* the coincidence interface of Cu(111) with Ta-terminated trigonal Ta2N(0001), matched at 13:9 surface cells, rotated by 13.9°, Ta2N strained by -1.2% and -1.2%: r²SCAN (remark: an idealized interface) lowest formation energy of an interfacial Cu vacancy (against bulk Cu) 0.18 eV, lowest formation energy of an interfacial Cu interstitial (against bulk Cu) 2.27 eV
* cubic C (Fd$\bar{3}$m, cubic), ($\mathrm{H_{i}}$ + $\mathrm{H_{i}}$) complex, charge state 0: r²SCAN (remark: such values missed their lab check) initial-state C 1s binding-energy shift from the perfect crystal (one atom 0.2 Å from the defect's centre) -1.36 eV, initial-state C 1s binding-energy shift from the perfect crystal (mean over 3 atoms 1.5 Å from the defect's centre) -0.08 eV, initial-state C 1s binding-energy shift from the perfect crystal (one atom 2.2 Å from the defect's centre) -1.50 eV, initial-state C 1s binding-energy shift from the perfect crystal (mean over 3 atoms 2.3 Å from the defect's centre) 0.11 eV, initial-state C 1s binding-energy shift from the perfect crystal (mean over 3 atoms 2.7 Å from the defect's centre) 0.13 eV, initial-state C 1s binding-energy shift from the perfect crystal (mean over 3 atoms 2.9 Å from the defect's centre) -0.16 eV
* amorphous phase of SiO$_2$, one H2 molecule, most stable site in a single supercell, center 3.12 Å from the nearest unperturbed host atom, shortest guest–host distance d(H–O) = 2.80 Å, static: r²SCAN+rVV10 (remark: a learned potential made the glass) harmonic wavenumber of the guest with the glass held still (highest mode) 4350 cm-1, harmonic wavenumber of the guest with the glass held still (2nd highest mode) 260 cm-1, harmonic wavenumber of the guest with the glass held still (3rd highest mode) 220 cm-1, harmonic wavenumber of the guest with the glass held still (4th highest mode) 150 cm-1
* gaseous GeMe3(NMe2)⁺, doublet, cation of: (dimethylamino)trimethylgermane: ωB97X-D3(BJ) Ge-C distance (center to ligand) 1.932 Å, Ge-N distance 1.988 Å, smallest C-Ge-C angle 115 degrees, largest C-Ge-C angle 116 degrees, smallest C-Ge-N angle 101 degrees, largest C-Ge-N angle 104 degrees